Computed values

compound, symmetry, case, method, remark, result
SrSn3Se4, Pm-3m, -, MS0, -, V/N 28.1 A^3/atom
CaMgS2, P4/mmm, -, LDA, -, V/N 19.5 A^3/atom
La2CuAgPt4Zn4, P2/m, -, rev-vdW-DF2, -, DOS within ~0.4 eV of EF 0.439 states/eV per atom
MnWV4, I-4m2, -, SevenNet-0 (machine-learned potential), -, "highest zone-center phonon frequency of the computed cell 240.9 1/cm; energy of mixing ΔE_mix (reference states: WV2 and MnV2, both in space group Fd-3m) 17.39 meV/atom"
Sc2InAl2N5, R-3m, at 12 GPa, PET-OMAD-S (machine-learned potential), -, average lattice thermal conductivity at 300 K 19.04 W/(m K); κ_lat ⊥ c at 300 K 21.84 W/(m K); lattice contribution to the c-axis thermal conductivity at 300 K 13.43 W/(m K); lattice thermal conductivity (κxx + κyy + κzz)/3 at 300 K with one isotope per element 19.05 W/(m K)
β-Ag2Se, -, -, PET-OMAD-S+D3(BJ) (machine-learned potential), doubtful: it relaxed to a cell whose proportions differ from the given one's by over 8%, highest zone-center phonon frequency of the computed cell 205.5 1/cm
Ca2LaNi, P4mm, -, PBEsol, -, elastic Debye temperature θD 198.2 K
LiScSSe, Cc, -, r²SCANh, -, calculated electronic band gap 3.29 eV
ordered ScZn0.5Cd0.5Sn, Amm2, -, r2SCAN, doubtful: the cell and its end members may not have kept one structure, "energy of mixing ΔE_mix (reference states: ScZnSn and ScCdSn, both in space group P63/mmc) 19.82 meV/atom"
MgTlBiCl6, P312, -, PBEsol, without LO-TO splitting, highest Γ-point phonon frequency 272 1/cm
HfSi5C6, R3, -, MS1, -, calculated min. direct gap 2.510 eV
Sc3Ni, Immm, -, PBEsol, -, DOS within ~0.4 eV of EF 1.067 states/eV per atom
Na4H4TeS3, Cm, -, r²SCAN+D3(BJ), doubtful, "orientationally averaged electronic relative permittivity εr,∞ 4.893; polarization-averaged long-wavelength refractive index 2.212"
TiRhAu, C2/c, -, rev-vdW-DF2, doubtful: it includes the strain energy of another functional's geometry, formation energy -0.55 eV atom⁻¹
MgLaZn, P-62m, -, r2SCAN, -, V/N 25.3 A^3/atom
SrCu2SiS3Se, P1, ε_biax = +0.8% in the (001) plane, r²SCAN+D4, -, calculated electronic band gap 1.77 eV